BN in F-43m, primary N recoil, bonded to 4 B, 184-atom cell at 0 K, kicked about 3° off [-1-1-1], 3° from pointing at a bonded neighbour, on a line that passes 0.1 Å from the B atom 1.6 Å ahead | r2SCAN molecular dynamics (remark: not checked against measurements; from the kinematics of one head-on collision with a free atom) | threshold Xe ion energy for any lasting displacement damage: 267 eV | minimum electron kinetic energy to reach the recoil threshold for any residual lattice damage: 421 keV
H_fcc/Ru(0001) at θ_H = 1, surface Ru atom (bonded to 3 H and 9 Ru, and to C of the adsorbate; 0.3 Å above the adsorbate-free surface's top heavy atom) beside intact adsorbed CF3, coverage 0.99 per nm² | r2SCAN on r2SCAN+rVV10 geometries (remark: at best metastable, as a reacted form is lower) | ground-state Bader charge of Ru: 0.31 e | Bader charge of Ru with the core hole (hole charge included): -0.03 e